Calculated properties

At the r2SCAN+SOC level, a neutral Ta vacancy in Hf3TaRu4 (P4/mmm) (32-atom cell) shows an average DOS within approximately ±0.4 eV of the Fermi level of 0.209 states/eV per atom. At the PBEsol level, a Bi_Ta center (next to 4 Ta and 12 V) in intermetallic HfTa3V8 (No. 156) (11.1% Bi doping) shows an average DOS within approximately ±0.4 eV of the Fermi level of 1.150 states/eV per atom. According to PBEsol, a neutral Co_Fe center in intermetallic MnFe2Co2Ni7 (No. 115) (48-site supercell) has an average DOS within approximately ±0.4 eV of the Fermi level of 0.967 states/eV per atom, a spin polarization ratio near the Fermi energy of -24.77 %, a net magnetic moment of the simulation cell (spin only) of 62.93 μ_B and a largest local magnetic moment (spin contribution) of 3.041 μ_B. At the rMS-RPBEl level, a Cl_P center in Ti5SbP2 (No. 140) (25% Cl doping) shows an average DOS within approximately ±0.4 eV of the Fermi level of 0.577 states/eV per atom. At the r²SCAN level, Ca2Au3InAl2Ga2 (No. 24) shows an average DOS within approximately ±0.4 eV of the Fermi level of 0.378 states/eV per atom and an energy of mixing ΔE_mix (reference states: Ca2Au3InGa4 and Ca2Au3InAl4, both in space group P-4m2) of -0.484 meV/atom. At the r²SCAN level, a neutral Al_Mo center in intermetallic MoCuAl2 (No. 65) (32-site supercell) shows an average DOS within approximately ±0.4 eV of the Fermi level of 0.364 states/eV per atom. At the BEEF-vdW level, a Cd_In center (2-fold site) in intermetallic In2SnBi2 (No. 12) (1/12 substitution) (remark: doubtful) shows an average DOS within approximately ±0.4 eV of the Fermi level of 0.453 states/eV per atom. At the PBEsol level, hafnium selenide (Hf5Se4) (No. 87) shows an average DOS within approximately ±0.4 eV of the Fermi level of 0.497 states/eV per atom.